ωB97M-V//r²SCAN+rVV10 with a CCSD(T) cluster correction predicts that the reaction O-H* + SiMe3(NMe2) + MeNH2 → O-SiMe3* + HNMe2 + MeNH2 (first ligand exchange) on alpha-cristobalite SiO2 (101) surface, single silanol coverage 4.9 /nm² (1.63 nm² cell) (remark: r2SCAN+rVV10 missed its lab check on barriers; a higher saddle may lie on the way; a lower path may exist) has an Ea from the adsorbed state of 1.15 eV, a transition-state energy relative to the separated reactants of -0.57 eV and a barrier for the back reaction of the adsorbed products of 0.94 eV.

rev-vdW-DF2//r²SCAN+rVV10 predicts that the reaction HfI4 → HfI3* + I* on amorphous TiO2 with 4.1 OH per nm² (1.46 nm² cell) (remark: r2SCAN+rVV10 missed its lab check on barriers; one patch of a glass that a learned potential made) has an activation barrier relative to the adsorbed state of 0.76 eV and a transition-state energy relative to the separated reactants of -1.08 eV.

ωB97M-V//r²SCAN+rVV10 gives the reaction OH* + BuSH → SBu* + H2O (BuSH = butanethiol) on (2×1)-reconstructed Si(100) with each dimer capped by one OH and one H (OH groups all on the same side of the row) (1.18 nm² cell) (remark: r2SCAN+rVV10 missed its lab check on barriers) an activation barrier relative to the adsorbed state of 1.15 eV and a transition-state energy relative to the separated reactants of 0.50 eV.

rev-vdW-DF2//r²SCAN+rVV10 predicts that the reaction N-H* + MoO2Br2 → N-MoOBr2(OH)* on AlN(0001) with every outermost Al atom capped, 75% by NH2 and 25% by NH3 (1.00 nm² cell) (remark: r2SCAN+rVV10 missed its lab check on barriers; a lower path may exist; a proton moves first, over the path's highest saddle; includes a surface proton's move; other bonds change too; the polar slab has an unscreened field) has an activation barrier relative to the adsorbed state of 0.18 eV.

HSE06-D3(BJ)//r²SCAN+rVV10 gives the reaction O-H* + O-HfCl3* → (O)2HfCl2* + HCl (later ligand exchange; following O-H* + HfCl4 → O-HfCl3* + HCl; the grafted Hf is bonded to one O and two OH of the surface) on hydroxylated α-Al2O3(0001), with 15.3 bridging OH per nm² (1.37 nm² cell) (remark: r2SCAN+rVV10 missed its lab check on barriers; a lower path may exist) a barrier height of 1.79 eV, a backward barrier from an intermediate of 0.84 eV and an overall barrier height, largest energy difference between any state and a later, higher one, counting desorption of 2.17 eV.

ωB97M-V//r²SCAN+rVV10 predicts that the reaction C4H12NOSi* + H* → C4H13NOSi at a full inhibitor layer of bis(dimethylamino)dimethylsilane (bound by SiMe2(NMe2)2 + H* → SiC4H12N* + C2H7N; 2.0 per nm²) on β-Si3N4(0001) with 6.0 OH and 6.0 NH per nm² (1.50 nm² cell) (remark: r2SCAN+rVV10 missed its lab check on layers' densities and losses; the products lie above the transition state; the slab has a lower form) has an activation energy Ea of 2.73 eV.

rev-vdW-DF2//r²SCAN+rVV10 predicts that the ligand transfer F* + Hacac → acac* + HF, which hands acac to a top Al atom (originally bonded to 6 F) on six-coordinate site of α-AlF3(01-12) (1.92 nm² cell) (remark: r2SCAN+rVV10 missed its lab check on barriers; a lower path may exist; the barrier may be largely the molecule's release from another site) has an Ea from the adsorbed state of 2.10 eV, a transition-state energy relative to the separated reactants of 0.02 eV and an ETS − E_products(ads) of 1.99 eV.

rev-vdW-DF2//r²SCAN+rVV10 gives the reaction MoO2Cl2 → MoO2Cl* + Cl* (dissociative adsorption) on bare Ge(100), with buckled dimers (p(2×2)) (1.28 nm² cell) (remark: r2SCAN+rVV10 missed its lab check on barriers) an Ea from the adsorbed state of 0.15 eV, a transition-state energy relative to the separated reactants of -1.07 eV and a reverse activation energy of 0.49 eV.

r²SCAN+rVV10 predicts that the reaction aniline → NHPh* + H* (by N-H scission, opening one of the surface's Si-N bonds) on a-Si2N2O surface with 1.7 NH2 nm⁻², 3.4 OH nm⁻² and 3.4 NH nm⁻² (1.18 nm² cell) (remark: this method missed its lab check on barriers; its edge-sharing tetrahedra may be unusually reactive; one patch of a glass that a learned potential made; the slab has a lower form) has an activation barrier relative to the adsorbed state of 1.71 eV and a transition-state energy relative to the separated reactants of 0.87 eV.

r²SCAN+rVV10 predicts that the reaction Zn(CH3)2(g) → ZnCH3* + CH3* (dissociative adsorption; ZnCH3 goes to the As atom and CH3 to the Ga atom) at two top atoms that surface each other across a trough (bare Ga and bare As) on bare GaAs(110) (1.35 nm² cell) (remark: this method missed its lab check on barriers) has an Ea from the adsorbed state of 0.04 eV, a transition-state energy relative to the separated reactants of -0.68 eV, a reverse activation energy of 0.25 eV and a max(Ej − Ei) over all states i and later states j of the reaction path of 0.04 eV.

r²SCAN+rVV10 gives the reaction O-H* + Ta(NMe2)5 → O-Ta(NMe2)4* + HNMe2 (first ligand exchange) on monoclinic HfO2(-111) with hydroxyl coverages of 2.3 OH/nm² (terminal) and 2.3 OH/nm² (bridging) (1.31 nm² cell) (remark: this method missed its lab check on barriers; a barrierless path may exist) an Ea from the adsorbed state of 0.08 eV, a transition-state energy relative to the separated reactants of -1.47 eV, a barrier for the back reaction of the adsorbed products of 0.55 eV and an overall barrier height, largest energy difference between any state and a later, higher one, counting desorption of 0.88 eV.

RPBE//r²SCAN+rVV10 predicts that the reaction F* + H* → HF(g) (recombinative desorption) at neighbouring atoms of two dimers in one row (Ge-F and Ge-H) on otherwise clean Si(001)-2×1 (2.36 nm² cell) (remark: r2SCAN+rVV10 missed its lab check on barriers; a state with two lone dangling bonds may have a lower, spin-polarized form) has a barrier height of 1.29 eV and a barrier for the back reaction of the adsorbed products of 0.55 eV.

r²SCAN+rVV10 gives the reaction SiCl2(g) → SiCl2* (addition to dangling bonds; one Si atom bonds to the bare site) at a bare Si atom on 4H-polytype SiC(0001) otherwise covered by H (a neighbouring Si bears H, 0.98 nm² cell) (remark: this method missed its lab check on barriers; no saddle was found) a reaction barrier referenced to the starting point of the path of 0.00 eV.

rev-vdW-DF2//r²SCAN+rVV10 predicts that the etch step CH3Cl(g) → CH3 (on 3 Ru) + Cl (on 3 Ru) (CH3Cl breaking its C-Cl bond) on clean Ru(0001) (1.01 nm² cell) (remark: not checked against measurements) has an Ea from the adsorbed state of 0.64 eV, a transition-state energy relative to the separated reactants of 0.00 eV, a reverse activation energy of 2.52 eV and a largest cumulative energy rise between any state and a later one on the reaction pathway of 0.64 eV.

optB88-vdW//r²SCAN+rVV10 predicts that the reaction H2 → H* + H* on clean (100) surface of TiC (1.21 nm² cell) (remark: r2SCAN+rVV10 missed its lab check on barriers) has an activation barrier relative to the adsorbed state of 0.85 eV and a transition-state energy relative to the separated reactants of 0.72 eV.